First-principles data

When the (010) surface of Mg3Ni2 (Cmmm) is calculated with r²SCAN (remark: on (010), next to Mg and Ni), the barrier to splitting gaseous H2 in r2SCAN is 0.63 eV, the transition-state energy for splitting H2 in r2SCAN is 0.63 eV and the energy of H2's fragments side by side in r2SCAN is -0.64 eV.

We ran r²SCAN on the (100) surface of Sr2YTaO6 (P21/c) (remark: on (100), next to O and Y) and found that its barrier to splitting gaseous H2 in r2SCAN is 0.31 eV, its barrier to splitting adsorbed H2 in r2SCAN is 0.46 eV, its transition-state energy for splitting H2 in r2SCAN is 0.31 eV and its energy of H2's fragments side by side in r2SCAN is -0.66 eV.

We ran r²SCAN on the (001) surface of NiCu16ZnGe6 (Pm) (remark: on the NiCu2Ge3 side of (001), with the saddle 0.09 eV below the gas) and found that its barrier to splitting gaseous H2 in r2SCAN is 0 eV.

When a ThCuAsO(102) slab (P4/nmm, no. 129) is calculated with r²SCAN (remark: on (102), nearest to O), the barrier to splitting gaseous H2 in r2SCAN is 0.73 eV, the barrier to splitting adsorbed H2 in r2SCAN is 0.85 eV and the transition-state energy for splitting H2 in r2SCAN is 0.73 eV.